{"compound": "trigonal CaO₆TeTi", "space_group": "No. 163", "method": "DFT (r2SCAN)", "upper limit of the phonon spectrum [cm⁻¹]": 747, "ωLO,max at Γ [cm⁻¹]": 747, "average phonon wavenumber [cm⁻¹]": 391, "TD derived from the average phonon frequency [K]": 750, "max. phononic bandgap width [cm⁻¹]": 36, "energy of zero-point lattice vibrations [meV/atom]": 72.8}
{"compound": "layered perovskite F₄K₂Mg", "method": "DFT (r2SCAN)", "E_form [eV atom⁻¹]": -3.40}